the gas-phase reaction Li(OiPr) → Li + OiPr was studied in ωB97M(2)//PBE0-D3(BJ) (remark: not checked against measurements), where its BDE at 298 K equals 377.8 kJ mol⁻¹.
Within CCSD(T)//PBE0-D3(BJ), the gas-phase reaction Ga(NMe2)2(OH) → Ga(NMe2)(OH) + NMe2 (remark: not checked against measurements) is found to have a BDE at 298 K of 312.0 kJ mol⁻¹.
Within CCSD(T)//PBE0-D3(BJ), the gas-phase reaction Ta(OH)2 → Ta(OH) + OH (remark: not checked against measurements; a ground state's spin is unsure; spin-orbit coupling is treated only roughly; a large T1 diagnostic; the program warned about an electronic state) is found to have a BDE at 298 K of 566.7 kJ mol⁻¹.
the gas-phase reaction LaCl3(AsH3) → LaCl3 + AsH3 was studied in r2SCAN-D4//PBE0-D3(BJ) (remark: not checked against measurements), where its BDE at 298 K equals 50.7 kJ mol⁻¹.
the gas-phase reaction OsO2 → OsO + O was studied in ωB97M-V//PBE0-D3(BJ) (remark: not checked against measurements; unsure, as CCSD(T) disagrees; spin-orbit coupling is treated only roughly; a ground state's spin is unsure), where its BDE at 298 K equals 595.9 kJ mol⁻¹, its Gibbs energy change on reaction at 298 K and 1 bar equals 560 kJ mol⁻¹, its Gibbs energy change on reaction at 500 K and 1 bar equals 536 kJ mol⁻¹ and its Gibbs energy change on reaction at 700 K and 1 bar equals 510 kJ mol⁻¹.
Within r2SCAN-D4//PBE0-D3(BJ), the gas-phase reaction Te(NiPr2)2 → Te(NiPr2) + NiPr2 (remark: not checked against measurements) is found to have a BDE at 298 K of 132.9 kJ mol⁻¹.
the gas-phase reaction GeH2(SMe2) → GeH2 + Me2S was studied in r2SCAN-D4//PBE0-D3(BJ) (remark: not checked against measurements), where its BDE at 298 K equals 114.8 kJ mol⁻¹.
Within ωB97M(2)//PBE0-D3(BJ), the gas-phase reaction CoI(CO)4 → Co(CO)4 + I (remark: far from the other functionals) is found to have a BDE at 298 K of 194.2 kJ mol⁻¹.